DFT results

rev-vdW-DF2 run on the reaction CH3CH(CH3)OH* → CH3C(CH3)OH* + H* on Mo(110) precovered with 5.3 I per nm², 1.12 nm² cell (remark: the layer rearranges into a higher form than its reference, and a lower one may exist) finished: d(C–H) at the transition state for the bond being cleaved = 1.79 angstrom, modulus of the imaginary harmonic frequency of the transition structure on a rigid slab = 673 cm^-1, q_Bader(ads) at the TS = -0.38 e, ZPE correction to the forward barrier = -0.21 eV